Calculated properties

| formula | space group | method | mean distance from Na to its 3 nearest neighbours [Å] | mean distance from Li to its 3 nearest neighbours [Å] |
|---|---|---|---|---|
| Cs2NaLiH4O4 | Cm | DFT (PBEsol) | 2.257 | 1.896 |